crystal  symmetry  system  measured  theory  formation energy from the elements [eV/atom]
monoclinic AsNbPTa  Cm, No. 8  superlattice with 1/1 periodicity  -  AM05  -0.86
Hf4InGa  C2/m  -  -  DFT-PBEsol  -0.25
monoclinic Cl2Cu2IRb  P21/m, No. 11  -  -  DFT-r2SCAN  -1.07
monoclinic MnP4Ru  P2/m, No. 10  -  -  DFT-r2SCAN  -0.52
monoclinic Co2S2SeTe  Pm, No. 6  superlattice with 1/1 periodicity  -  MACE-MPA-0 (machine-learned potential)  -0.28
D022 titanium trialuminide  I4/mmm, No. 139  -  formation enthalpy -34 kcal/mol  RPA@r²SCAN  -0.40
hexagonal Au2InSn  P-6m2, No. 187  superlattice with 1/1 periodicity  -  DFT-HSE06  -0.20
YRhIn2  Cmcm  -  -  DFT-r2SCAN  -0.73